Simulation summary

crystal, space group, case, functional, remark, result
SiH₃SiHSiH₃ adsorbed on the silicon-terminated (112) face of tetragonal WSi₂ already covered with 6.4 bromine atoms per square nanometer, -, 1.24 nm² cell, rev-vdW-DF2, "the surface itself rearranges; the layer rearranges into a higher form than its reference, and a lower one may exist; the layer has a lower arrangement that the search missed", shortest bond between an Si atom of the adsorbate and an Si atom of the surface 2.38 Å; longest silicon-hydrogen bond length in the adsorbate 1.51 Å; Si-Si bond length of the adsorbed species 2.36 Å
amorphous indium-zinc oxide (1:5 In:Zn), -, "O atom (bonded to 2 In and 2 Zn; 2.95 Å from the defect) at interstitial H (charge -1; as a hydroxyl; nearest metals Zn at 2.5 Å, Zn at 2.5 Å, Zn at 2.6 Å, Zn at 2.7 Å and In at 2.9 Å)", DFT (r2SCAN), "such values missed their lab check; a learned potential made the glass; it may ionize in a larger cell; metals trap two of the electrons, and in HSE06 such forms are almost never as stable as charge +1; includes a lasting rearrangement of the glass", oxygen-17 quadrupolar coupling C_Q -2.74 MHz; EFG tensor asymmetry 0.60
gas-phase reaction Mo(CH₂CHCH₂)₄ + HI → Mo(CH₂CHCH₂)₃I + CH₃CHCH₂, -, -, PBE0-D3(BJ)//ωB97X-D3(BJ), the same calculation in ωB97M-V missed its lab check on transition metals' reaction enthalpies, ΔH of reaction at 298 K -80.5 kJ/mol
Ti₃SiC₂, No. 194, "Na substitutional on Ti (Na_Ti), the lowest of the inequivalent sites", RPBE on r2SCAN geometries, not checked against measurements, solution energy of Na relative to bulk Na and bulk Ti 4.48 eV
amorphous oxide with a metal composition of In:Ga:Zn = 1:2:1, -, "H atom (of a hydroxyl; nearest O at 1.005 and 1.61 Å; its O has Ga at 1.88 Å (which has 4 O), In at 2.11 Å (4 O)) at interstitial H (charge +1; as a hydroxyl; nearest metals Ga at 2.4 Å, Ga at 2.5 Å, In at 2.6 Å, Ga at 2.7 Å and In at 3.0 Å)", LAK on r2SCAN geometries, "such values missed their lab check, which had only other elements; a learned potential made the glass", ²H C_Q 0.174 MHz; EFG tensor asymmetry 0.09
HCHO adsorbed on Ir(111) precovered with 7.8 CO per nm², -, 1.03 nm² cell, rev-vdW-DF2, "the layer rearranges into a higher form than its reference, and a lower one may exist", "d(C_ads–Ir_surf), shortest 2.15 Å; d(O_ads–Ir_surf), shortest 2.01 Å; longest carbon-hydrogen bond length in the adsorbate 1.11 Å; r(C–O) within the adsorbate 1.38 Å"
Mo3Al, Pm-3n, "Nb on Al's site, rich limits set by the pure elements or spontaneous vacancies, ignoring other compounds", PBEsol on r2SCAN geometries, not checked against measurements, "solution energy of Nb under Mo-rich conditions, relative to bulk Nb 0.71 eV; solution energy of Nb under Al-rich conditions, relative to bulk Nb 1.67 eV"
clean monoclinic ZrO₂(-111) slab, -, "F atom (bonded to Cl) of intact adsorbed ClF3, coverage 0.75 per nm²", r2SCAN ΔSCF on r2SCAN+rVV10 geometries, "not checked against measurements; at best metastable, as a reacted form is lower; less sure, as electrons probably drifted into a level that the hole pulls down", "ΔBE(F 1s) vs. F bonded to Cl at 1.61 Å in ClF₃(g) -5.50 eV; final-state (screening) part of the F 1s shift (relative to F bonded to Cl in gaseous ClF3, 1.61 Å from its heavy neighbour) -2.59 eV"
rock-salt TaC, Fm-3m, Rh on Ta's site, DFT (r2SCAN), not checked against measurements, "one third of the trace of the isotropic elastic dipole tensor, Tr(P)/3 (positive if the defect expands the lattice) -1.3 eV"
RP-type layered perovskite Ba₄Ti₃O₁₀, -, "(001) film at 0% biaxial strain, space group Fmm2", DFT (LDA), not checked against measurements, calculated electronic band gap 1.98 eV
bare AlN (10-10) substrate, -, "N atom (in C2H6N; bonded to H and 2 C, and to Al of the surface) of reacted Sn(NMe2)4 (split into C4H12N2Sn (on Al and N), C2H6N (on Al and N) and C2H6N (on Al)), coverage 0.59 per nm²", r2SCAN ΔSCF on r2SCAN+rVV10 geometries, "its lab check passed, but had no case like this; other products may be lower", "N 1s binding energy (referenced to the vacuum level of the adsorbate-free surface, calibrated to one measured line) 405.29 eV; nitrogen 1s core-electron binding energy shift (ΔCEBE) from the same level in the substrate 4.18 eV; initial-state contribution to the N 1s core-level shift relative to the substrate peak 3.47 eV; N 1s XPS shift due to final-state effects, measured from the substrate's own peak 0.71 eV"
pre-reaction complex for the gas-phase abstraction reaction Ta(CH₃)₃Cl₂ + H → Ta(CH₂)(CH₃)₂Cl₂ + H₂, -, doublet, ωB97X-D3(BJ), -, C-H bond length (bond that breaks during the reaction) 1.10 Å; MBO of the C–H bond that breaks in the reaction 0.93; interatomic distance for the H-H bond made in the reaction 3.25 Å; H–H Mayer bond order (bond formed in the reaction) 0.00
amorphous indium-gallium oxide (2:1 In:Ga), -, "In atom (bonded to 5 O; to 4 O without the defect; 3.74 Å from the defect) at an O vacancy (charge 0; the missing O was bonded to 4 In; nearest metals In at 1.7 Å, In at 1.9 Å, In at 2.3 Å, In at 2.4 Å and Ga at 3.5 Å)", DFT (r2SCAN), not checked against measurements; a learned potential made the glass; it may ionize in a larger cell; with the core hole its sign may differ, "In 1s binding energy shift in the initial-state approximation, relative to the In mean in the pristine film 0.23 eV; initial-state In 1s core-level shift (CLS) from the same atom's binding energy in the pristine structure 0.07 eV"
4H-SiC, P63mc, "O on C's site next to S on C's site, 4H polytype, charge +1, spin 1/2, on the hexagonal site of C and the hexagonal site of C, about C1 symmetry, nucleus: Si with 1 O at 1.81 Å and 3 C at 1.84 to 1.87 Å, with the most spin", DD-PBE0 on HSE06 geometries, "probably depends on the cell's size; sensitive to the k-mesh; rough, as it's sensitive to the k-mesh; the isotropic part lacks core polarization", isotropic hyperfine interaction with the ²⁹Si nucleus -14.4 MHz; anisotropic ²⁹Si hyperfine constant b (A∥ = a + 2b) -11.0 MHz
bare TiN(100), -, "ordered monolayer of C6H6O (R-OH → RO* + ½ H2, R = phenyl), 3.2 molecules per nm², 2 per cell", optB88-vdW on rev-vdW-DF2 geometries, "this kind of calculation missed its lab check; such changes were mostly too negative; noisy by about 0.05 eV; a ring has leant over, and binds through its carbons", work function shift relative to the uncoated surface 0.92 eV
SrO in the rock-salt structure with Ba occupying 4 of the 16 Sr sites in the cell, -, "one quasi-random cell, stress-free, space group P1", DD-PBE0 on r2SCAN+rVV10 geometries, not checked against measurements, calculated electronic band gap 4.70 eV
InP, No. 216, "manganese replacing indium at the intrinsic stacking fault on the (111) plane, charge -1", r2SCAN (VASP), -, Bader charge of Mn at the site nearest the fault plane 1.0 e; d_min(Mn–P) at the site closest to the fault plane 2.462 Å; off-center displacement of Mn at the site closest to the fault plane 0.01 Å; manganese Bader net charge away from the fault (bulk-like site) 1.0 e; shortest Mn–P bond length far from the fault 2.459 Å; distance of the Mn atom from its ideal site in the bulk-like region far from the fault 0.01 Å
CaO in the rock-salt structure with Zn occupying 4 of the 16 Ca sites in the cell, -, "one quasi-random cell, stress-free, space group P1, pseudocubic axes a ≤ b ≤ c", DFT (PBEsol), not checked against measurements; functionals give different space groups; includes local shifts around the defects, average polar displacement of Ca along a 0.001 Å; average polar displacement of Ca along b 0.026 Å; mean polar displacement Δ_Ca along c 0.029 Å; ionic polarization calculated from formal charges 10.3 μC/cm²
amorphous indium-gallium oxide (1:1 In:Ga), -, "Ga atom (bonded to 4 O; 3.58 Å from the defect) at interstitial H (charge +1; as a hydroxyl; nearest metals Ga at 2.5 Å, In at 2.6 Å, Ga at 2.6 Å, Ga at 2.7 Å and In at 2.8 Å)", DFT (r2SCAN), such values missed their lab check; a learned potential made the glass; includes a lasting rearrangement of the glass, NQCC C_Q for Ga-71 13.6 MHz; EFG tensor asymmetry 0.87
monoclinic HfO₂, No. 14, "In-H pair (In_Hf–Hᵢ), net spin 1 μB at charge +1 and 0 μB at charge 0", HISS, "such barriers missed their lab check, and real ones can be far lower", classical electron capture barrier at charge +1 from the configuration coordinate diagram 2.36 eV
clean β-Ga₂O₃(010) slab, -, "surface Ga atom (bonded to 3 O, and to O of the adsorbate; 0.1 Å above the adsorbate-free surface's top heavy atom) beside intact adsorbed hexafluoroacetylacetone (enol), coverage 0.73 per nm²", r2SCAN on r2SCAN+rVV10 geometries, "the surface is metastable, as it has a lower form; at best metastable, as a reacted form is lower; a bond of the surface opens", initial-state Bader charge of Ga (no core hole) 1.88 e; atoms-in-molecules (AIM) charge on Ga with the core vacancy present and its charge counted 2.26 e
InGaZnO₄, No. 10, "Al-O pair (Al_Ga–Oᵢ), Ga and Zn ordered in rows, charge -2, C1 symmetry, local vibrational mode: the 2nd highest of 3 found about its light atoms", DFT (r2SCAN), "its lab check passed, but had no case like this; the structure may be metastable in r2SCAN; may lie within the host's longitudinal optical band", Δω_harm (¹⁶O → ¹⁸O at an O site 1.80 Å from the defect Al) -6.2 cm-1
polar Pca2₁ Hf₀.₅Zr₀.₅O₂ containing Ba on 6.25% of cation sites together with compensating O-site vacancies on 3.12% of O sites, -, "clamped to the polar phase's (111) plane at +2% biaxial strain, in its own lowest orientation, one quasi-random Hf15Zr15Ba2O62 cell", r2SCAN+rVV10, the best-oriented polar phase is strongly distorted, CN_eff(Ba) 7.4; mean bond length of barium atoms 2.645 Å; CN_eff(Hf) 6.5; mean bond length of hafnium atoms 2.128 Å; CN_eff(Zr) 6.4; mean bond length of zirconium atoms 2.146 Å
Si–N bond cleavage in water of the SiRN model cluster Si(SiH₃)₂(NH₂)–NHSiH₃ by H₃PO₄, -, "3 further explicit waters, etchant at 1 mol/L, associative path", ωB97M-V/SMD//B3LYP-D4, "this method missed its lab check; no saddle was found, so a constrained structure stands in for it", electronic energy of the first transition state (Si-O bond formation) relative to the separated reactants -51.4 kJ/mol; electronic energy ΔE of the third TS (rupture of the Si–N bond) measured from the isolated reactants -79.4 kJ/mol